We ran r2SCAN on a (1 0 0)-oriented MoNZr surface (P4/nmm) (11.2 Å thick film) and found that its work function is 3.2 eV.
When a (1 0 0)-oriented FeNi$_2$Pt surface (I-4m2) (3.6 Å thick film) is calculated with HSE06, the work function is 4.6 eV.
We ran GAM on a film with its surfaces parallel to the (001) planes of AgAlZr (thickness t ≈ 11 Å (ordered-cell indices), Au substitution at the outermost Ag sites) and found that its work function is 3.9 eV.
We ran r2SCAN+rVV10 on a (0 1 0)-oriented B$_2$CoNb surface (Pnma) (7.9 Å thick film) and found that its work function is 4.6 eV.
When a (0 1 0)-oriented La$_6$NS$_2$Se$_3$ surface (C2/m) (6.1 Å thick film) is calculated with r2SCAN, the work function is 2.7 eV.
We ran HSE12s on the (100) surface of Ca2Ir2In (P4/mbm) (6.9 Å film) and found that its work function is 2.8 eV.
When a (110) film of La8Zn (about 8 Å thick ({100} on the underlying cubic axes)) is calculated with mTASK, the work function is 2.2 eV.
When a (1 1 0)-oriented Al$_2$BaPdPt surface (Cmme) (4.5 Å thick film) is calculated with v2-sregTM, the work function is 2.5 eV.
We ran PBEsol on a (0001)-oriented CrRh$_2$ surface (P6$_3$/mmc) (12.7 Å thick film) and found that its work function is 4.7 eV.
We ran BEEF-vdW on an atomically thin sheet of AsSiTe$_2$Ti$_2$ and found that its work function is 4.9 eV.
When the (001) face of Al2NiTb (Cmcm, No. 63) (3.4 Å thick layer) is calculated with r2SCAN, the work function is 3.9 eV.
When a film with its surfaces parallel to the (111) planes of molybdenum dioxide (thickness ≈ 8 Å) is calculated with LDA (remark: doubtful), the work function is 4.9 eV.
We ran HISS on a (0001)-oriented Rh$_3$Ta surface (P6$_3$/mmc) (6.6 Å thick film) and found that its work function is 4.9 eV.
When a (10-10)-oriented Cr$_2$Nb surface (P6$_3$/mmc) (12.6 Å thick film) is calculated with r2SCAN, the work function is 4.1 eV.
We ran AM05 on a (11-20)-oriented Co$_2$La$_6$Rh surface (P-31m) (10.4 Å thick film) and found that its work function is 1.8 eV.
We ran r2SCAN on a (1 0 0)-oriented Ga$_2$IrRuSr surface (I-4m2) (10.6 Å thick film) and found that its work function is 3.9 eV.
We ran r2SCAN on a (1 0 0)-oriented CoGeLaN surface (P4/nmm) (9.6 Å thick film) and found that its work function is 3.1 eV.
When a (110) film of GdPdBi (about 12 Å thick) is calculated with HSE12s (remark: doubtful: this k-mesh is coarse for a metal), the work function is 3.6 eV.
When a (0 1 0)-oriented Cr$_4$N surface (Fdd2) (9.2 Å thick film) is calculated with LDA, the work function is 4.1 eV.
When the (10-10) surface of MgLaCu2 (P63/mmc) (7.9 Å film) is calculated with HSE06, the work function is 3.0 eV.
We ran HSEsol on a (1 0 0)-oriented ordered Zr$_{0.5}$Ti$_{1.5}$Ge surface (I4mm) (7.4 Å thick film) and found that its work function is 3.9 eV.
When the (110) surface of Hf2FePtSb2 (I-42d) (10.9 Å film) is calculated with PBEsol, the work function is 4.1 eV.
We ran PBEsol on a (0001) film of Ir3Rh (about 11 Å thick, with Zn for the outermost Ir) and found that its work function is 4.8 eV.
When a (1 0 0)-oriented NbO$_4$Ti surface (Pmma) (3.9 Å thick film) is calculated with r2SCAN+D3(BJ), the work function is 3.7 eV.
We ran vdW-DF2 on a film with its surfaces parallel to the (110) planes of IrNb$_2$Pd (thickness ≈ 8 Å) and found that its work function is 4.0 eV.
When a (11-20)-oriented IrLaNi$_2$ surface (R3m) (8.4 Å thick film) is calculated with LDA, the work function is 4.0 eV.
We ran HISS on a (0 0 1)-oriented Au$_4$Cu$_4$Ge surface (I4/mmm) (5.7 Å thick film) and found that its work function is 4.6 eV.
When the (0001) surface of Ca3Sn (P63/mmc) (5.6 Å film) is calculated with HSE06, the work function is 3.1 eV.
We ran LDA on a (1 0 1)-oriented TiW$_4$ surface (I4/m) (8.6 Å thick film) and found that its work function is 3.7 eV.
We ran r2SCAN on a (10-10)-oriented AsGa$_2$Ti$_6$ surface (P-62m) (6.0 Å thick film) and found that its work function is 4.1 eV.
When a (1 0 0)-oriented In$_3$Ru surface (P4$_2$/mnm) (14.0 Å thick film) is calculated with r2SCAN, the work function is 4.0 eV.
We ran HSE06 on a (1 0 0)-oriented Al$_2$NbNi surface (I-4m2) (3.8 Å thick film) (remark: doubtful) and found that its work function is 3.9 eV.